According to r2SCAN+rVV10, W(NtBu)2(NMe2)2 adsorbed on a free monolayer of WS2 (coverage 0.72 per nm², intact) has a d_min(H_ads···S_surf), nonbonded of 2.87 angstrom and a largest C-H bond length change, adsorbed minus free molecule of 0.011 angstrom.